Calculated properties

crystal, functional, remark, result
"single W adatom on Ta(1 ML, pseudomorphic)/Mo(110)", transition-state theory on r2SCAN+rVV10, not checked against measurements; the added element's arrangement is assumed, rate per path of hopping in the easiest direction (25 °C) 140 s⁻¹; rate per path of hopping in the easiest direction (100 °C) 16000 s⁻¹; rate per path of hopping in the easiest direction (250 °C) 3.3e+06 s⁻¹; rate per path of hopping in the easiest direction (400 °C) 6.4e+07 s⁻¹
one Ru adatom on 0.25 ML C/Cu(100), transition-state theory on RPBE, "not checked against measurements; the adatom is metastable, as it's lower once it enters or rearranges the surface; the added element's arrangement is assumed; the prefactor is assumed, and may be tenfold off", rate per path of hopping in the easiest direction (25 °C) 4e+06 s⁻¹; rate per path of hopping in the easiest direction (100 °C) 8.9e+07 s⁻¹; rate per path of hopping in the easiest direction (250 °C) 3.2e+09 s⁻¹; rate per path of hopping in the easiest direction (400 °C) 2.6e+10 s⁻¹
single Mo adatom on Si-substituted Ta(110) (Si in 1/4 of the top layer), transition-state theory on r2SCAN+rVV10, not checked against measurements; the added element's arrangement is assumed, rate per path of hopping in the easiest direction (25 °C) 2.2e-18 s⁻¹; rate per path of hopping in the easiest direction (100 °C) 2.9e-12 s⁻¹; rate per path of hopping in the easiest direction (250 °C) 2.7e-05 s⁻¹; rate per path of hopping in the easiest direction (400 °C) 0.20 s⁻¹
"a single Cl adatom on bare tetragonal W2N(001), of the β-Mo2N type", transition-state theory on r2SCAN+rVV10 with rev-vdW-DF2's prefactor, "this method missed its lab check on barriers; the slab's magnetism may be an artefact; the surface is metastable, as it has a lower form; only a scale, as the barrier is under 3 kT", rate per path of hopping in the easiest direction (400 °C) 2.6e+11 s⁻¹
single Mo adatom on a coherently strained Nb bilayer on a substrate of W(110), transition-state theory on PBEsol with r2SCAN+rVV10's prefactor, not checked against measurements; the added element's arrangement is assumed, rate per path of hopping in the easiest direction (25 °C) 6.5e+07 s⁻¹; rate per path of hopping in the easiest direction (100 °C) 5e+08 s⁻¹; rate per path of hopping in the easiest direction (250 °C) 5.1e+09 s⁻¹; rate per path of hopping in the easiest direction (400 °C) 1.8e+10 s⁻¹
single iridium adatom on a pseudomorphic rhodium monolayer on iridium (111), transition-state theory on PBEsol with r2SCAN+rVV10's prefactor, not checked against measurements; the added element's arrangement is assumed, rate per path of hopping in the easiest direction (25 °C) 1e+08 s⁻¹; rate per path of hopping in the easiest direction (100 °C) 7.3e+08 s⁻¹; rate per path of hopping in the easiest direction (250 °C) 6.9e+09 s⁻¹; rate per path of hopping in the easiest direction (400 °C) 2.4e+10 s⁻¹
single Co adatom on Ni-substituted Ru(0001) (Ni in 1/4 of the top layer), transition-state theory on RPBE with r2SCAN+rVV10's prefactor, not checked against measurements; the added element's arrangement is assumed, rate per path of hopping in the easiest direction (25 °C) 180000 s⁻¹; rate per path of hopping in the easiest direction (100 °C) 5.1e+06 s⁻¹; rate per path of hopping in the easiest direction (250 °C) 2.3e+08 s⁻¹; rate per path of hopping in the easiest direction (400 °C) 1.9e+09 s⁻¹
a single Ta adatom on bare TiN(100), transition-state theory on RPBE with r2SCAN+rVV10's prefactor, the same calculation in r2SCAN+rVV10 missed its lab check on barriers; the program warned about an electronic state, rate per path of hopping in the easiest direction (25 °C) 320000 s⁻¹; rate per path of hopping in the easiest direction (100 °C) 7.1e+06 s⁻¹; rate per path of hopping in the easiest direction (250 °C) 2.4e+08 s⁻¹; rate per path of hopping in the easiest direction (400 °C) 1.7e+09 s⁻¹
V monomer on monolayer MoS2, transition-state theory on rev-vdW-DF2 with r2SCAN+rVV10's prefactor, the same calculation in r2SCAN+rVV10 missed its lab check on barriers, rate per path of hopping in the easiest direction (25 °C) 8.5 s⁻¹; rate per path of hopping in the easiest direction (100 °C) 2200 s⁻¹; rate per path of hopping in the easiest direction (250 °C) 1.2e+06 s⁻¹; rate per path of hopping in the easiest direction (400 °C) 4e+07 s⁻¹
a single Co adatom on Co(0001) with Zn in a quarter of its top layer, transition-state theory on RPBE, not checked against measurements; the added element's arrangement is assumed, rate per path of hopping in the easiest direction (25 °C) 0.23 s⁻¹; rate per path of hopping in the easiest direction (100 °C) 100 s⁻¹; rate per path of hopping in the easiest direction (250 °C) 110000 s⁻¹; rate per path of hopping in the easiest direction (400 °C) 5.1e+06 s⁻¹
lone magnesium adatom on Mg(0001), transition-state theory on PBEsol with r2SCAN+rVV10's prefactor, "the same calculation in r2SCAN+rVV10 missed its lab check on barriers; only a scale, as the barrier is under 3 kT", rate per path of hopping in the easiest direction (25 °C) 1.3e+12 s⁻¹; rate per path of hopping in the easiest direction (100 °C) 1.4e+12 s⁻¹; rate per path of hopping in the easiest direction (250 °C) 1.6e+12 s⁻¹; rate per path of hopping in the easiest direction (400 °C) 1.7e+12 s⁻¹
"W/ZrN(100) (single adatom, bare surface)", transition-state theory on r2SCAN+rVV10, this method missed its lab check on barriers; the program warned about an electronic state, rate per path of hopping in the easiest direction (25 °C) 3.1e-17 s⁻¹; rate per path of hopping in the easiest direction (100 °C) 2e-11 s⁻¹; rate per path of hopping in the easiest direction (250 °C) 8.3e-05 s⁻¹; rate per path of hopping in the easiest direction (400 °C) 0.39 s⁻¹